First-principles data

r2SCAN-D4//ωB97X-D3(BJ) predicts that the gas-phase dissociative ionization e⁻ + Si(OMe)3(OiPr) → Si(OMe)2(OiPr)⁺ + OCH3 + 2 e⁻ (remark: not checked against measurements) has a thermochemical onset at 0 K of 10.99 eV.